According to PET-OMat-S (machine-learned potential), NbMoGe2Si2 in F222 has a K_0 of 169 GPa. At the GFN1-xTB (tight binding) level, ordered GaP₀.₆As₀.₄ in R3m shows a lowest optical-branch frequency at the BZ center (negative for an imaginary mode) of 41.44 cm⁻¹.